{"formula": "Ag3CdHg2P3S12", "sg": "C2", "xc": "r²SCAN", "effective mass of electrons [m_e]": 0.29}
{"formula": "Ni₅PdFe₂", "sg": "I4/mmm", "xc": "PBEsol", "theoretical density [g/cm3]": 9.443, "average distance from each atom to its closest neighbor [Å]": 2.512, "unit cell dimension a [Å]": 5.042, "unit-cell parameter c [Å]": 7.079, "average distance from Ni to its 12 nearest neighbors [Å]": 2.515, "average distance from Pd to its 12 nearest neighbors [Å]": 2.515}